Calculated properties

Task: estimate the RPBE//rev-vdW-DF2 result for Cu(P(CH3)3)(acac) adsorbed on Cu(111) (acac: acetylacetonate) (remark: the same calculation in rev-vdW-DF2 missed its lab check).
Answer: binding energy to the surface (negative if bound) 0.26 eV and E$_{form}$ (ref. Cu(s), CH$_{4}$(g), H$_{2}$O(g), PH$_{3}$(g), H$_{2}$(g)) 8.37 eV

Task: estimate the ωB97X-D3(BJ) result for gaseous CF2Br (name: bromodifluoromethyl radical).
Answer: net atomic charge of carbon in the Hirshfeld scheme 0.11 e, Hirshfeld charge on each F atom -0.06 e, net atomic charge of bromine in the Hirshfeld scheme 0.01 e, net Hirshfeld spin population at the C site 0.63, Hirshfeld spin population per F atom 0.10 and net Hirshfeld spin population at the Br site 0.16